Cl substituting for Al at the Σ3 (111)[1-10] symmetric tilt grain boundary in CsCl-type RhAl, substituting on the most open Al site, one solute atom per 0.61 nm² / DFT (r2SCAN) (remark: not checked against measurements) / segregation energy E_seg (zero: solute substituting in bulk RhAl, negative: bound) -1.69 eV